First-principles data

* Si: silicon with 2 P added and 3 Si removed, structure 47dc16: PBEsol energy relative to the starting structure -0.22 eV